Calculated properties

DD-PBE0 predicts that N_O in a-InGaZnO<sub>4</sub> (at an O site originally bonded to Ga at 1.91 Å, In at 2.14 Å, In at 2.26 Å, In at 2.33 Å) (remark: a learned potential made the glass; not checked against measurements, and a related check on crystals missed; one site in one model) has a reaction energy of filling the O vacancy (negative if favourable) (from ½N2, charge 0 when empty and -1 when filled, Fermi level at the conduction band minimum) of -0.59 eV and a reaction energy of filling the O vacancy (negative if favourable) (from ½N2, charge +2 when empty and -1 when filled, Fermi level at the conduction band minimum) of -1.16 eV.